Computed values

P dopant at the fcc-Cu Σ19[1-10](331) STGB, most stable site, one solute atom per 1.11 nm²; r²SCAN; distance from the P solute to the nearest Cu atom: 2.36 Å; Bader charge of solute P: -0.57 e; site volume of the P solute from Voronoi tessellation: 11.4 Å³
am-Ta2O5 with a surface OH concentration of 4.7 per nm², N atom (in C8H26HfN4; bonded to H, 2 C and Hf; donating an H bond to O; one of 2 alike) of reacted Hf(NMe2)4 (turned into C8H26HfN4 (with H2 from the slab, on O)), coverage 0.79 per nm²; PBEsol ΔSCF on r2SCAN+rVV10 geometries (remark: not checked against measurements; one small patch, and a learned potential made the glass; the surface is metastable, as it has a lower form; other products may be lower); N 1s XPS chemical shift vs. N bonded to 2 C and one Hf in gaseous tetrakis(dimethylamido)hafnium: 1.71 eV
amorphous Ga-Zn mixed oxide with a molar Ga-to-Zn ratio of 1:1, O atom (bonded to 2 Ga and 2 Zn; to 2 Ga and 1 Zn without the defect; 2.05 Å from the defect) at an O vacancy (charge +2; the missing O was bonded to 2 Ga and 1 Zn; nearest metals Ga at 1.7 Å, Ga at 2.0 Å, Zn at 2.3 Å, Ga at 2.6 Å and Ga at 2.7 Å); r²SCAN (remark: such values missed their lab check; a learned potential made the glass); ¹⁷O C_Q: -2.75 MHz; ηQ: 0.47
θ-Al2O3 (C2/m), F on O's site next to F on O's site, charge +1, spin 1/2, on the O site with 3 Al at a mean 1.83 Å and the O site with 3 Al at a mean 1.79 Å, about C1 symmetry, nucleus: O with 4 Al at 1.79 to 2.00 Å, 3.27 Å from the atom with the most spin; HSE06 (remark: this charge is never the stable one); isotropic ¹⁷O HFCC: -47.5 MHz; ¹⁷O anisotropic HFCC A_aniso (A∥ = A_iso + 2A_aniso): -5.32 MHz; quadrupolar coupling constant χ of oxygen-17: -1.04 MHz; quadrupolar asymmetry parameter ηQ: 0.43; spin-up minus spin-down electron count in the atom's Voronoi cell: 0.042 electrons; integrated s spin density inside the atomic PAW sphere: 0.005 electrons
lone Fe adatom at a square-microfaceted A step on Co(0001); RPBE (remark: the same calculation in r2SCAN+rVV10 missed its lab check on metal adatoms); energy change on adsorbing a free atom at the step's foot (negative if bound): -4.043 eV
ruthenium (P6_3/mmc, no. 194), F-H complex (off-center substitutional F at the Ru site, interstitial H), pair at 2.23 Å in a cell of 96 lattice sites, no bridging host atoms, 3 Ru in the first shell of F, 5 in that of H; r²SCAN (remark: not checked against measurements; may include binding to the vacancy beside F; the interaction reaches far, so further shells and periodic images may matter); binding energy of the complex (positive if association is favoured): 0.480 eV
β-silicon carbide, Si_i, 3C polytype, charge 0, C2v symmetry, local vibrational mode: the highest of 4, mainly a stretch of C-Si; r²SCAN (remark: may lie within the host's longitudinal optical band); harmonic wavenumber: 1022 cm⁻¹; harmonic wavenumber for ²⁸Si → ³⁰Si isotopic substitution at the Si atom of the defect: 1019 cm⁻¹
amorphous indium gallium zinc oxide with an atomic ratio of In:Ga:Zn = 3:2:1, In atom (with a share of the trapped electrons; neighbours O at 2.22, 2.23, 2.27, 2.43 and 2.58 Å; nearest metal Ga at 2.88 Å; 1.66 Å from the defect) at an O vacancy (charge 0; the missing O was bonded to 1 In and 2 Ga; nearest metals In at 1.7 Å, Ga at 1.8 Å, Ga at 2.6 Å, Ga at 3.1 Å and In at 3.8 Å); r2SCAN ΔSCF (remark: not checked against measurements; a learned potential made the glass); In 3d core-level shift (CLS) from the mean In binding energy in the pristine film: 0.23 eV
O interstitial in an amorphous In-Ga mixed oxide (In:Ga = 2:1 by moles of metal); r²SCAN (remark: a learned potential made the glass; not checked against measurements; it may sooner change its charge at some sites; a lower hop is often missed); standard deviation over sites of the lowest single-hop barrier (charge -2, the spare oxide ion moves on): 0.24 eV
initially bare ZrN(100), after adsorbing 14.3 F per nm², 0.84 nm² cell; rev-vdW-DF2//r2SCAN+rVV10 (remark: a rebuilt layer, which a real surface needn't reach; the slab may be too thin); Φ: 6.09 eV; work function change upon surface modification: 3.36 eV
clean GaAs(001)-β2(2×4), neutral Te atom on As's site, 2.55 nm² cell; r2SCAN+rVV10 (remark: this method missed its lab check; the reference has a trapped carrier, so it depends on that one's depth); E_seg (layer 7 → layer 1), negative if favorable: -0.90 eV; segregation energy from the seventh atomic layer to the third atomic layer (a fourfold site) (negative if favourable): -0.34 eV; segregation energy from the seventh atomic layer to the third atomic layer (a threefold site next to one anion) (negative if favourable): -0.75 eV; ΔE_seg(7→5), negative = favourable: -0.24 eV
inward migration of carbon at the aluminum-terminated θ-CuAl2(001) surface, 1.4 C atoms/nm², from its most stable site up to 2.15 Å deep to that 2.15 to 5 Å deep; rev-vdW-DF2 (remark: not checked against measurements); overall barrier height excluding zero-point energy: 0.48 eV; ZPE-corrected barrier minus uncorrected barrier: -0.03 eV; prefactor of the rate constant at 300 °C: 8.3e+12 s⁻¹
tetragonal ordered Ga0.5Al0.5Sb (P-4m2, no. 115), Pb_Ga, an ordered alloy; r2SCAN+rVV10; QTAIM charge of the Pb atom with the defect in the +1 charge state: 0.26 e; QTAIM charge of the Pb atom with the defect in the 0 charge state: 0.30 e
transition state for the gas-phase protolysis reaction Pt(CH2CHCH2)2 + HI → Pt(CH2CHCH2)I + CH3CHCH2, singlet path, step 2 of 2; ωB97X-D3(BJ); d(H–C) for the bond formed by the reaction: 1.75 Å; bond order (Mayer) of the H–C bond formed on going from reactants to products: 0.28
amorphous InGaZnO4 surface model (OH coverage = 6.9 nm⁻²), band of the Mo-O stretch of O bonded to Mo (the higher in wavenumber of 2 such; one mode per cell) at the reacting site after the step O-H* + O-MoO2Cl* → (O)2MoO2* + HCl (earlier: MoO2Cl2 binds at O-H and loses Cl as HCl), 1.2 nm² cell; PBEsol (remark: such values missed their lab check in r2SCAN+rVV10; one small patch, and a learned potential made the glass; the product may have lower forms); harmonic wavenumber: 992 cm⁻¹
zinc(II) selenide, (Cl_Se–H_i) defect complex, charge 0, C2v symmetry, local vibrational mode: the 3rd highest of 4, a bend or wag of H across its bonds to Zn and Zn; RPBE at r2SCAN's lattice; harmonic wavenumber for a supercell of 64 lattice sites with single-k-point sampling: 547 cm⁻¹